{"compound": "Pt6 Si4 Zr1", "space_group": "P-6m2", "method": "PBEsol", "Hill shear modulus [GPa]": 49.69, "E_VRH [GPa]": 138.8, "single-crystal elastic constant C11 [GPa]": 296.3, "single-crystal elastic constant C12 [GPa]": 202.5, "single-crystal elastic constant C13 [GPa]": 176.2, "single-crystal elastic constant C33 [GPa]": 309.4}
{"compound": "HfGeO4", "space_group": "I41/amd", "method": "MACE-MPA-0 (machine-learned potential)", "Hill shear modulus [GPa]": 76.83, "E_VRH [GPa]": 204.2, "single-crystal elastic constant C11 [GPa]": 337.7, "single-crystal elastic constant C12 [GPa]": 81.33, "single-crystal elastic constant C13 [GPa]": 137.8, "single-crystal elastic constant C33 [GPa]": 429.6}
{"compound": "C2 Ga1 Ni1 Ti4", "space_group": "P-6m2", "method": "MACE-MPA-0 (machine-learned potential)", "Hill shear modulus [GPa]": 50.64, "E_VRH [GPa]": 136.0, "single-crystal elastic constant C11 [GPa]": 243.5, "single-crystal elastic constant C12 [GPa]": 92.59, "single-crystal elastic constant C13 [GPa]": 97.03, "single-crystal elastic constant C33 [GPa]": 238.1}
{"compound": "C1 Rh3 Sc1", "space_group": "Pm-3m", "method": "r²SCAN", "Hill shear modulus [GPa]": 93.30, "E_VRH [GPa]": 246.7, "single-crystal elastic constant C11 [GPa]": 374.2, "single-crystal elastic constant C12 [GPa]": 159.4, "single-crystal elastic constant C44 [GPa]": 84.92, "Poisson's ratio (Hill)": 0.322}
{"compound": "Cd4 S1 Se2 Te1", "space_group": "P3m1", "method": "PET-OMat-S (machine-learned potential)", "Hill shear modulus [GPa]": 15.40, "E_VRH [GPa]": 41.29, "single-crystal elastic constant C11 [GPa]": 64.33, "single-crystal elastic constant C12 [GPa]": 34.86, "single-crystal elastic constant C13 [GPa]": 29.17, "single-crystal elastic constant C33 [GPa]": 73.29}
{"compound": "SrCd2O3", "space_group": "Immm", "method": "PBEsol", "Hill shear modulus [GPa]": 38.06, "E_VRH [GPa]": 101.8, "Poisson's ratio (Hill)": 0.338, "polycrystalline P-wave velocity [km/s]": 4.787, "aggregate shear-wave velocity VS [km/s]": 2.369, "elastic Debye temperature θD [K]": 323.1}
{"compound": "Pb3 S2 Se1", "space_group": "P-3m1", "method": "PET-OMAD-S (machine-learned potential)", "Hill shear modulus [GPa]": 24.20, "E_VRH [GPa]": 62.75, "single-crystal elastic constant C11 [GPa]": 83.13, "single-crystal elastic constant C12 [GPa]": 28.00, "single-crystal elastic constant C13 [GPa]": 43.51, "single-crystal elastic constant C33 [GPa]": 66.71}
{"compound": "CdHg6Se7", "space_group": "R3m", "method": "PET-MAD-S 1.6 (machine-learned potential)", "Hill shear modulus [GPa]": 12.79, "E_VRH [GPa]": 35.14, "single-crystal elastic constant C11 [GPa]": 68.79, "single-crystal elastic constant C12 [GPa]": 37.85, "single-crystal elastic constant C13 [GPa]": 33.08, "single-crystal elastic constant C33 [GPa]": 72.43}